Computed values

At the r2SCAN level, substitutional Li on the Co site in TiCoSi (P-62m, #189) (1-in-9 replacement) shows a ΔE_sub of 1.11 eV.
According to r2SCAN, substitutional In on the Sn site in YScPd4Sn2 (R-3m, #166) (1-in-8 replacement) has a ΔE_sub of 0.03 eV.